formula & functional & remark & relative energy of substitutional Mg, referenced to the most stable Mg state there [eV] & relative stability of the Mg_Rh–V_Rh pair (energy above the most stable Mg state there) [eV] & energy penalty for Mg as an interstitial or interstitialcy relative to its most stable state there [eV] \\
\hline
Mg diffusion along the Σ5(310)[001] STGB in fcc Rh & GGA-PBEsol & the same calculation in r2SCAN missed its lab check & 0.00 & 1.29 & 1.04 \\